Calculated properties

| Crystal | Space group | System | Method | Remark | Result |
|---|---|---|---|---|---|
| Na2CuAg3Cl6 | C2 | -3.6% biaxial strain in the (100) plane | DFT (PBEsol) | doubtful | lattice parameter a 13.36 Å; shortest Na nearest-neighbour distance 2.640 Å; (100) out-of-plane strain 5.739 % |
| In<sub>3</sub>AlN<sub>4</sub> | No. 160 | - | PET-MAD-S 1.6 (machine-learned potential) | - | mean atomic volume 14.2 Å3/atom |